Calculated properties

According to DFT-PBE, monoclinic ZrO2 in P21/c, monoclinic has an electron band mass of 1.42 m₀.

At the DFT-PBE level, SrPbZrTiO6 in Pmm2, orthorhombic (-3% [001] uniaxial strain) (remark: doubtful) shows an electron band mass of 0.79 m₀.

At the DFT-PBEsol level, Ba2Bi2O2Se3 in C2/m, monoclinic (-1.5% [010] uniaxial strain) (remark: doubtful: the result may have an error that comes from the set-up or the analysis) shows an electron band mass of 0.34 m₀.

According to PBE+U, the strontium calcium hafnium oxide SrCaHf2O6 in P4/mmm, tetragonal has an electron band mass of 0.49 m₀.

At the revPBE level, La3AgAu2O6 in C2/m (remark: doubtful) shows an electron band mass of 0.78 m₀.

At the DFT-PBE level, Sn3SiO8 in P2, monoclinic (uniaxial strain ∥ [100]: +3%, transverse dimensions constant) shows an electron band mass of 0.18 m₀.

According to PBE+D4, the magnesium thallium aluminum bromide Mg2TlAlBr8 in Cmmm, orthorhombic has an electron band mass of 0.50 m₀.

At the PBEsol+D3 level, NaCuH2O2 in C2, monoclinic shows an electron band mass of 1.10 m₀.

At the PBEsol+D3(BJ) level, Ga2AlAs3 in P3m1 shows an electron band mass of 0.06 m₀.

At the DFT-PBEsol level, the indium gallium nitride InGaN2 in P3m1, trigonal (+1.5% [1-100] uniaxial strain) (remark: doubtful: the gap is so narrow that the bands may be inverted) shows an electron band mass of 0.05 m₀.

At the AM05 level, the lithium tin tungsten oxide Li2SnWO6 in P4/m, tetragonal shows an electron band mass of 0.40 m₀.

At the DFT-PBEsol level, BaHF in F-43m, cubic shows an electron band mass of 1.64 m₀.

At the DFT-r2SCAN level, Y2SiGeO7 in Cm, monoclinic (-3% [010] uniaxial strain) shows an electron band mass of 0.49 m₀.

According to DFT-PBE, the aluminum tantalum oxide AlTaO4 in Pbcn, orthorhombic (under biaxial strain of -3% in the (100) plane) has an electron band mass of 0.92 m₀.

According to DFT-PBEsol, Mn2AlTaO6 in Fm-3m (remark: not the ground state) has an electron band mass of 0.27 m₀.

According to optB88-vdW, the copper tantalum sulfide CuTaS3 in Pnma, orthorhombic (under biaxial strain of +2% in the (001) plane) has an electron band mass of 1.09 m₀.